First-principles data

Al4P2AsSb(010) slab in No. 8, 10.1 Å thick; PBE; surface energy γ: 0.65 J/m²
Ni2Cu3 in Immm, (001) surface, 18.6 Å film; EAM (force field); surface energy γ: 2.49 J/m²